First-principles data

Task: estimate the rev-vdW-DF2 result for ScGe2SbTe5 (P3m1) (-0.8% uniaxial strain along [1-100]).
Answer: average transverse strain 0.208 %

Q: What does PBEsol give for InGaNSb (R3m) (-0.8% uniaxial strain along [0001])?
A: The average transverse strain is 0.233 %.